First-principles data

When Cd at the Hg position (Cd_Hg) in tetragonal Ag₂HgGeTe₄ in I-4, tetragonal (sublattice concentration 1/4) is calculated with r2SCAN+D3(BJ), the computed gap between filled and empty levels is 0.189 eV.

When a neutral Ge vacancy (V_Ge) (next to 1 C) in monoclinic Ge₂Si₂C in Cm, monoclinic (pure-element reservoirs, 50-atom supercell) is calculated with GGA-PBEsol, the formation energy is 1.92 eV.

We ran MACE-MPA-0 (machine-learned potential) on monoclinic La₆Ru₂Zn in C2/m, monoclinic and found that its formation energy is -0.22 eV/atom.

We ran GGA-PBEsol on a (110) slab of Cs₂TlMnCl₆ (approximately 8 Å thick, indexed in the unit cell of the ordered structure) and found that its largest spin moment on one atom is 3.535 μB.

We ran HSE on Sr at the K position (Sr_K) in rhombohedral KInH in R-3m, rhombohedral (sublattice concentration 1/8) and found that its computed gap between filled and empty levels is 0.000 eV.

When monoclinic strontium orthogermanate in P2₁/c, monoclinic is calculated with PBEsol+D3(BJ) (remark: doubtful: it includes the strain energy of another functional's geometry), the formation energy is -2.70 eV/atom.

We ran HSE on orthorhombic FrCuO₂ (100) in Cmcm, orthorhombic (d_slab = 13.7 Å) and found that its computed band gap is 2.78 eV.

When Cl at the S position (Cl_S) in a sheet of hafnium(IV) sulfide (sublattice concentration 1/24) is calculated with PET-OMat-S (machine-learned potential), the substitution energy is -0.56 eV.

When monoclinic Pd₅Te (110) in C2/m, monoclinic (d_slab = 9.2 Å) is calculated with GGA-PBEsol, the density of states within about 0.2 eV of the Fermi level is 0.686 states/eV per atom.

When Ti3Ir2NiGaSi2 in Amm2 is calculated with MVS, the density of states within about 0.4 eV of the Fermi level is 0.605 states/eV per atom.

When cubic Ba₂LaRuS₆ in Fm-3m, cubic is calculated with SOGGA (remark: not the ground state), the magnetic moment is 0.00 μB/atom.

We ran PET-OMat-S (machine-learned potential) on neutral Br on the I site (Br_I) in triclinic In₂SnBr₂I₂ in P-1, triclinic (pure-element reservoirs, 35-atom supercell) and found that its formation energy is -0.44 eV.

We ran r²SCAN on the (100) surface of TaCo4Al3 in I4/mmm (10.2 Å film) and found that its magnetic moment is 0.34 μB/atom.

When tetragonal TiMnSb (100) in P4/nmm, tetragonal (d_slab = 6.1 Å) is calculated with GGA-PBEsol (remark: doubtful), the work function is 4.03 eV.

When a neutral Sn interstitial (Snᵢ) in cubic Cu₆SnO₈ in Fm-3m, cubic (pure-element reservoirs, 30-atom supercell) is calculated with HSE (remark: doubtful: it includes the strain energy of another functional's geometry), the formation energy is 1.98 eV.

When a neutral Ni vacancy in TiFeNiAl in F-43m (32-atom cell, from the pure elements) is calculated with r²SCAN, the formation energy is 2.12 eV.